DFT results

Within r²SCAN molecular dynamics, the recoil ejection of GeCl from the surface of Cl-passivated 2×1 Ge(100) surface with each dimer atom capped by a single Cl (kick 50° from the outward normal at a random open azimuth to GeCl as a whole, 3 Ge-Ge bonds to the surface, Ge 2.03 Å below the highest atom, 1.28 nm² cell at 0 K, one trajectory at 10.4 eV recoil) is found to have a largest displacement in the slab (as the GeCl comes clear) of 0.82 Å. Within r²SCAN molecular dynamics, the recoil ejection of GeCl from the surface of Si0.5Ge0.5(100)-(2×1) with one H on each dimer atom, then H replaced by Cl at 4.9 per nm² (kick along the outward normal to the group GeCl as a whole, which has 2 Ge-Si and 1 Ge-Ge bonds to the surface and whose Ge lies 2.10 Å below the highest atom, 1.22 nm² cell at 0 K, one trajectory after a recoil of 7.221 eV) is found to have a largest displacement in the slab (as the GeCl comes clear) of 1.17 Å.